First-principles data

Crystal; Symmetry; Theory; Remark; Result
TiNbSiC; P6̄m2; LDA; -; density of states within about 0.2 eV of the Fermi energy 0.521 states/eV per atom
Mg2HgZn3S6; P3m1; PBEsol; doubtful; "direction-averaged optical dielectric constant 5.972; directionally averaged long-wavelength refractive index 2.444"
CrP; Cmcm; HSE06; without LO-TO splitting; maximum zone-center phonon frequency (no LO-TO splitting) 537 cm⁻¹
InCl; Cmcm; HSE06@PBE; -; calculated energy gap 1.4 eV